| Formula | Space group | Theory | Average Bader volume per Zn atom [Å3] | Average Bader volume per Ti atom [Å3] | Average Bader volume per Sn atom [Å3] | Average Bader volume per P atom [Å3] | Average Bader volume per O atom [Å3] |
|---|---|---|---|---|---|---|---|
| ZnTiSn(PO4)3 | R3c | r²SCAN+U | 10.4 | 8.1 | 9.5 | 2.8 | 15.5 |